Calculated properties

We ran r²SCAN shifted to the HSE06 gap + SOC on orthorhombic FrK4I5 [Immm, no. 71] and found that its absorption threshold for vertical transitions at α = 1 μm⁻¹ is 4.52 eV, its computed optical absorption onset relative to E_g is 0.03 eV, its absorption threshold for vertical transitions at α = 10 μm⁻¹ is 5.46 eV, its α_dir(589 nm) is 0.00 per μm and its maximum theoretical PV efficiency for a 0.5-micrometer-thick absorber (direct absorption only) is 0.0 %.
We ran r²SCAN+rVV10 on monoclinic Ti2NbS6 [C2/m, no. 12] and found that its nearest-neighbour Ti–S distance is 2.41 angstrom and its nearest-neighbour Nb–S distance is 2.45 angstrom.
When cubic Ni2ZnIn [Fm-3m, no. 225] is calculated with DFT-r2SCAN, the bare conduction-electron plasma energy E_p is 6.90 eV, the lowest plasmon energy is 13.04 eV, the Q_LSP (−ε′/ε″) at 633 nm is 0.49, the opaque-surface solar absorptance α_sol is 39 %, the daylight transmission at 10 nm thickness is 48 % and the average interband dielectric loss factor ε″ over the 800–2500 nm band is 7.5.
When hexagonal HfV6Ge6 [P6/mmm, no. 191] is calculated with DFT-r2SCAN, the volume per atom is 14.8 A^3/atom.
We ran r²SCAN+U+rVV10 on monoclinic NiFeCl5 [C2/c, no. 15] and found that its net magnetic moment μ is 0.43 Bohr magnetons per atom.
When monoclinic BiMnGeO5 [C2/c, no. 15] is calculated with r²SCAN+U, the mean net atomic charge of Bi from Bader analysis is 2.03 e, the mean net atomic charge of Mn from Bader analysis is 1.88 e, the mean net atomic charge of Ge from Bader analysis is 2.44 e and the mean net atomic charge of O from Bader analysis is -1.27 e.
We ran DFT-r2SCAN on rhombohedral TaNb6Ni6 [R-3m, no. 166] and found that its Ta 5d PDOS per atom integrated over occupied states is 4.2, its Ta 5d-band center vs. E_F (occupied states) is -2.73 eV, its Nb 4d PDOS per atom integrated over occupied states is 4.3, its Nb 4d-band center vs. E_F (occupied states) is -2.26 eV, its Ni 3d PDOS per atom integrated over occupied states is 8.7 and its Ni 3d-band center vs. E_F (occupied states) is -2.47 eV.
We ran DFT-r2SCAN on tetragonal YZr4N4 [I4/m, no. 87] and found that its interband ε_2 at 3 eV is 6.4 and its interband ε_2 at 5 eV is 4.5.
We ran DFT-r2SCAN on MgPt3Ga2 [P6/mmm] and found that its resistivity × MFP, worst axis is 36.3 ×10⁻¹⁶ Ω m².
We ran r²SCAN shifted to the HSE06 gap on monoclinic Hg6Ge2O7 [C2/m, no. 12] and found that its computed optical absorption onset relative to E_g is 0.40 eV, its absorption threshold for vertical transitions at α = 10 μm⁻¹ is 3.49 eV, its α_dir(589 nm) is 0.00 per μm and its maximum theoretical PV efficiency for a 0.5-micrometer-thick absorber (direct absorption only) is 4.9 %.
When monoclinic Rb2V3Cl8 [C2/m, no. 12] is calculated with DFT-HSE06, the computed band gap is 4.12 eV.
We ran DFT-r2SCAN on tetragonal Ba2Pt4Ge3Bi [P-4m2, no. 115] and found that its Ba-5d N(E_F) per eV per Ba atom is 0.45, its Pt-5d N(E_F) per eV per Pt atom is 0.31, its Ge-4s N(E_F) per eV per Ge atom is 0.058, its Ge-4p N(E_F) per eV per Ge atom is 0.55, its Bi-6s N(E_F) per eV per Bi atom is 0.030 and its Bi-6p N(E_F) per eV per Bi atom is 0.37.